Within DD-RSH-CAM, molybdenum replacing arsenic in monoclinic arsenic selenide (4e position, CN = 3 (Se), average neighbour distance 2.43 Å) (remark: a lower state may be missing) is found to have a lowest stable defect charge state of -1 e. Within HSE06, phosphorus replacing oxygen in sapphire (aluminum oxide) (remark: not checked against measurements) is found to have a lowest stable defect charge state of -1 e. Gadolinium replacing carbon in beta-silicon carbide was studied in r2SCAN with HSE06 band edges (remark: a lower state may be missing; this method missed its lab check), where its lowest stable defect charge state equals 0.00 e. Within DD-RSH-CAM, Pt on Zr's site in ZrO2 (Pca21) is found to have a lowest stable defect charge state of -4 e.